Calculated properties

beta-MoSi2 (P6222), interstitial Na / DD-RSH-CAM / distance between Na and its nearest neighbor Si in the +1 charge state: 2.23 Å / distance between Na and its nearest neighbor Si in the 0 charge state: 2.26 Å
diamond cubic silicon, Na(Si) / HSE06 / distance between Na and its nearest neighbor Si in the +1 charge state: 2.66 Å / off-center distance of the Na dopant, charge state +1: 0.91 Å / distance between Na and its nearest neighbor Si in the 0 charge state: 2.68 Å / off-center distance of the Na dopant, charge state 0: 1.05 Å / distance between Na and its nearest neighbor Si in the -1 charge state: 2.70 Å / off-center distance of the Na dopant, charge state -1: 1.10 Å